First-principles data

At the HSE06 level, the (11-20) surface of Mg2Cd3STe4 (R3m) (4.5 Å film) shows a calculated Eg (direct) of 3.187 eV.